Computed values

DD-RSH-CAM predicts that substitutional P on the Se site in MgZnSe2 in #115 (alloy with an ordered atomic arrangement) (remark: this method missed its lab check) has an acceptor ionization energy (0/-) of 1.43 eV and an Ec − ε(0/-) of 2.32 eV.
r2SCAN predicts that substitutional N on the O site in monoclinic zirconia in #14 (O site in a shell of 3 Zr, mean radius 2.09 Å, charge states 0 and -1 with net moments of 1 μB and 0 μB respectively, the -1 state being metastable) (remark: one charge is never the lowest (negative U); this method missed its lab check) has an acceptor ionization energy (0/-) of 1.33 eV and an Ec − ε(0/-) of 2.82 eV.
DD-RSH-CAM predicts that interstitial Co in cubic Y2O3 in Ia-3 (remark: a lower state may be missing; less sure for a partly filled d or f shell; the carriers may be the host's own; a charge may not be stable; the host's gap may be too wide; this method missed its lab check) has an ε(-/3-) − Ev of 6.73 eV and an Ec − ε(-/3-) of 0.35 eV.
HSE06 predicts that substitutional Fe on the Al site in wurtzite aluminum nitride in #186 (total magnetic moment 5 μB for q = 0 and 4 μB for q = -1) has an acceptor ionization energy (0/-) of 3.35 eV and an Ec − ε(0/-) of 2.24 eV. When AlN (P63mc) is measured, the defect level above the valence band is 3 eV (for Fe, acceptor, (-/0), Al site, photoluminescence excitation spectroscopy) and the defect level above the valence band is 3 eV (polycrystal, for Fe, acceptor, (-/0) transition, photoluminescence excitation spectroscopy).
r2SCAN with HSE06 band edges predicts that substitutional Rh on the Y site in trigonal yttrium oxyfluoride (remark: less sure for a partly filled d or f shell; the carriers may be the host's own; a charge may not be stable; the host's gap may be too narrow) has an ε(3+/2+) − Ev of 0.36 eV, an Ec − ε(3+/2+) of 6.28 eV, an ε(2-/3-) − Ev of 5.73 eV and an Ec − ε(2-/3-) of 0.91 eV.
rev-vdW-DF2 predicts that In adsorbed on free-standing monolayer 1T-SnSe2 (remark: a shallow level, mostly set by the cell's size; depends on the cell's size; such values missed their lab check) has an ε(+/0) − Ev of 0.39 eV, a donor ionization energy (+/0) of 0.32 eV and a vacuum-aligned ε(+1/0) of -5.78 eV.
r2SCAN with HSE06 band edges gives a Ti interstitial in MgZn7Se8 in #216 (alloy with an ordered atomic arrangement) (remark: a lower state may be missing; less sure for a partly filled d or f shell; an unsure finite-size correction; a charge may not be stable; the host's gap may be too narrow) an ε(3+/2+) − Ev of 0.36 eV and an Ec − ε(3+/2+) of 2.13 eV.
HSE06 + a hydrogenic model with r2SCAN's band mass predicts that substitutional As on the Te site in Bi3SbTe6 in #166 (ordered alloy, 3-fold Bi-coordinated 6c site, mean host bond length 3.07 Å) (remark: spin-orbit coupling matters here, and is left out; this method missed its lab check) has an acceptor ionization energy (0/-) of 0.00 eV and an Ec − ε(0/-) of 0.72 eV.
HSE06 on r2SCAN geometries predicts that an extra Rh atom in densified amorphous SiO2 (mean over cells' lowest sites) (remark: not checked against measurements; the glass is a bond-switching model; inside a band) has an ε(3+/2+) − Ev of -0.14 eV.
HISS gives substitutional Ni on the Ti site in tetragonal strontium titanate (total magnetic moment 0 μB for q = 0 and 1 μB for q = -1) (remark: one charge is never the lowest (negative U); depends on the cell's size; may include a distortion of the host itself; this method missed its lab check) an acceptor ionization energy (0/-) of 1.02 eV and an Ec − ε(0/-) of 3.04 eV.
r2SCAN with HSE06 band edges gives substitutional C on the Al site in InAl3As4 in #215 (alloy with an ordered atomic arrangement) (remark: this method missed its lab check) an ε(+/0) − Ev of 1.24 eV, a donor ionization energy (+/0) of 0.91 eV, an acceptor ionization energy (0/-) of 1.58 eV and an Ec − ε(0/-) of 0.57 eV.
G0W0@r2SCAN + r2SCAN relaxation energies gives Se on O's site in YAG (Y3Al5O12) in Ia-3d (remark: a charge may not be stable; the host's gap may be too narrow; not converged with the cell's size; not checked against measurements) an ε(2+/+) − Ev of 2.62 eV and an ε(+/0) − Ev of 2.56 eV.
r2SCAN predicts that Se on the Zn site in zinc blende ZnSe (total magnetic moment 0 μB for q = 0 and 1 μB for q = -1) (remark: this method missed its lab check) has an acceptor ionization energy (0/-) of 1.50 eV and an Ec − ε(0/-) of 0.37 eV.
r2SCAN gives substitutional C on the O site in HZO (HfZrO4) in #7 (initially on an O site coordinated by 2 Hf + 2 Zr (mean bond 2.19 Å), after trapping an electron on an O site with 2 Hf + 2 Zr (mean bond 2.19 Å), magnetic moment 0 μB for q = +4 and 1 μB for q = +3, q = +3 in its metastable geometry) (remark: it has rearranged away from the named sites; this method missed its lab check) an ε(4+/3+) − Ev of 3.47 eV and an Ec − ε(4+/3+) of 1.00 eV.
DD-RSH-CAM predicts that a P interstitial in stibnite antimony trisulfide in #62 (remark: a lower state may be missing; an unsure finite-size correction; this method missed its lab check) has an ε(5+/3+) − Ev of 0.66 eV and an Ec − ε(5+/3+) of 1.15 eV.
HSE06 predicts that Si on Ge's site in free-standing monolayer GeSe (puckered) (remark: the defect holds the carrier little better than the perfect sheet does; one charge is never the lowest in HSE06 (negative U); such values missed their lab check) has an acceptor ionization energy (0/-) of 2.08 eV, an Ec − ε(0/-) of -0.18 eV and a vacuum-aligned ε(0/-1) of -3.03 eV.
HSE06 predicts that a complex of a H interstitial and a substitutional Sn impurity in cubic diamond (carbon) (total magnetic moment 1 μB for q = 0 and 0 μB for q = -1) (remark: the pair isn't bound at some charges) has an acceptor ionization energy (0/-) of 3.77 eV and an Ec − ε(0/-) of 1.52 eV.
HSE06 gives substitutional Bi on the Hf site in zircon-type hafnium silicate (total magnetic moment 0 μB for q = +1 and 1 μB for q = 0) an ε(+/0) − Ev of 1.87 eV and a donor ionization energy (+/0) of 5.37 eV.
HSE06 gives substitutional Li on the Al site in alpha-alumina in #167 (total magnetic moment 1 μB for q = -1 and 0 μB for q = -2) an ε(-/2-) − Ev of 1.46 eV and an Ec − ε(-/2-) of 6.65 eV.
G0W0@r2SCAN + r2SCAN relaxation energies predicts that substitutional P on the Zn site in sphalerite (zinc sulfide) (remark: the host's gap may be too narrow; not converged with the cell's size; not checked against measurements) has an ε(+/0) − Ev of 2.13 eV and an acceptor ionization energy (0/-) of 2.83 eV. In experiments on ZnS (phase not stated), the defect level above the valence band is 550 meV (for P, acceptor).
HSE06 predicts that a P interstitial in Al4Sb3As in #215 (alloy with an ordered atomic arrangement) (remark: a lower state may be missing; the guest may have taken a host atom's site; spin-orbit coupling matters here, and is left out; a charge may not be stable; this method missed its lab check) has an ε(3+/+) − Ev of 0.18 eV and an Ec − ε(3+/+) of 1.24 eV.
HSE06 predicts that substitutional Pd on the Sn site in cassiterite (tin dioxide) (lowest-energy configuration for each charge state) (remark: not checked against measurements) has an ε(+/0) − Ev of 0.23 eV, a pressure derivative of the (+1/0) level position above the valence-band maximum of -3 meV/GPa and a d(EC − ET)/dp, +1/0 level of 58 meV/GPa.
DD-r2SCAN gives a complex of a substitutional N impurity and a substitutional Au impurity in diamond cubic silicon (total magnetic moment 1 μB for q = +1 and 2 μB for q = 0) (remark: the spin is unsure) an ε(+/0) − Ev of 0.17 eV and a donor ionization energy (+/0) of 0.98 eV.
HSE06 predicts that an O interstitial in InAl7N8 in #8 (alloy with an ordered atomic arrangement) (remark: a lower state may be missing; the host's gap may be too narrow; this method missed its lab check) has an ε(+/0) − Ev of 1.02 eV.